First-principles data

Formula & Case & Method & Remark & Result \\
\hline
missing O atom with Se added, near the boundary of amorphous Al$_{2}$O$_{3}$ on amorphous InGaZnO$_{4}$ & 0.6 Å from interface 1 on the amorphous Al$_{2}$O$_{3}$ side & DFT (r2SCAN) & one site in one model; the passivant doesn't stay bonded at the defect; includes a wider rearrangement of the stack; its depth differs with its charge; the same calculation in HSE06 missed its lab check & Fermi level above the amorphous InGaZnO$_{4}$ VBM at which charge states +4 and +2 have equal formation energy 0.79 eV \\
an O vacancy near the interface of amorphous SiO2 on amorphous InGaZnO4 & 5.6 Å into the amorphous SiO2 from interface 1, at a site bonded to 2 Si & TASK & one site in one model; not converged with the cell's size; the same calculation in HSE06 missed its lab check & Fermi level above the amorphous InGaZnO$_{4}$ VBM at which charge states +2 and +1 have equal formation energy 2.46 eV \\